DFT results

Experimentally, ZrSi2 (Cmcm) has a formation enthalpy of -159.4 kJ/mol (orthorhombic, 298 K). ZrSi2 (space group Cmcm) was studied in vdW-DF, where its energy of formation equals -0.51 eV/atom.
ZrHf2N2 (space group R-3m) (ε_biax = +1.2% in the (10-10) plane) was studied in DFT (PBEsol), where its density of states within about 0.2 eV of the Fermi level equals 0.391 states/eV per atom.
Al2YN3 (space group Immm) was studied in r2SCAN meta-GGA, where its volume equals 10.6 Å³/atom.
HgCdSnSe3 (space group P3m1) was studied in r2SCAN meta-GGA, where its volume equals 31.9 Å³/atom.